Computed values

Ti3Nb2Ru5 (space group P2/m)
functional: HISS
electronic DOS in a window of about ±0.2 eV centered on the Fermi energy: 0.338 states/eV per atom